{"compound": "α-cristobalite SiO2(101) terminated by 4.9 non-geminal single silanol groups per nm²", "system": "reaction O-Co(C5H5)* + HCOOH → O-Co(O2CH)* + CpH (co-reactant's ligand exchange; following O-H* + CoCp2 → O-Co(C5H5)* + CpH; the grafted Co is bonded to one O and one OH of the surface), surface supercell of 1.63 nm²", "method": "transition-state theory on ωB97M-V//r2SCAN+rVV10", "remark": "r2SCAN+rVV10 missed its lab check on barriers; a lower path may exist; a spin crossing wasn't calculated; its electronic state is in doubt; the reference surface isn't in its lowest form", "log k (base 10, s⁻¹) referenced to the adsorbed state, T = 300 °C": 8.5, "log k (base 10, s⁻¹) referenced to the adsorbed state, T = 400 °C": 9.2}
{"compound": "orthorhombic hafnium oxide", "space_group": "No. 29", "system": "Co-for-Hf substitution (Co_Hf), under the most favourable growth conditions for the dopant, Δμ_Co = -1.77 eV and Δμ_Hf = -9.15 eV relative to the elemental phases", "method": "r2SCAN with HSE06 band edges", "remark": "an unsure finite-size correction; not checked against measurements", "defect formation energy ΔHD,q (q = -5, EF = EV) [eV]": 22.93}
{"compound": "diamond cubic silicon", "system": "complex formed by Al at a substitutional site and an interstitial C atom (Al_Si–C_i), overall spin moment 1 μB when the defect charge is 0, 0 μB when it is -1, metastable arrangement when it is -1", "method": "DFT-HSE06", "remark": "such values missed their lab check", "emission linewidth at 0 K for hole capture by the -1 charge state [eV]": 0.13}